Computed values

| Crystal | Symmetry | Case | Theory | Remark | Relative energy vs. R3c ordering [meV/atom] |
|---|---|---|---|---|---|
| ScAlO3 | R-3 | R3 order with 36% unlike pairs | PBEsol | - | 68.50 |
| rhombohedral ScGaO3 | No. 148 | R-3-ordered, unlike-pair fraction 38% | r2SCAN | doubtful: it includes the strain energy of another functional's geometry | 0.320 |